Computed values

Calculations on the reaction O-H* + AlMe3 → O-AlMe2* + CH4 (AlMe3 = trimethylaluminium) at a full inhibitor layer of bis(dimethylamino)dimethylsilane (bound by SiMe2(NMe2)2 + H* → SiC4H12N* + C2H7N; 2.1 per nm²) on amorphous SiO2 with 4.1 OH/nm² (at a gas pressure of 10 Pa, in a 1.45 nm² simulation cell) with transition-state theory on rev-vdW-DF2//r2SCAN+rVV10 (remark: not checked against measurements; one patch of a glass that a learned potential made; the slab has a lower form; with estimated vibrations) yield a log10 of the net turnover frequency in s⁻¹ at 150 °C, neglecting competing reactions of -4.0, a log10 of the net turnover frequency in s⁻¹ at 250 °C, neglecting competing reactions of -3.5 and a log10 of the net turnover frequency in s⁻¹ at 350 °C, neglecting competing reactions of -3.2.